With r2SCAN+rVV10, we obtain for Cs2Rb3Na2Ag8V5O20 [C2] a formation energy per atom of -1.81 eV per atom. With HSE06, we obtain for lithium ditellurite (Li2Te2O5) [P21] a calculated bandgap of 3.23 eV.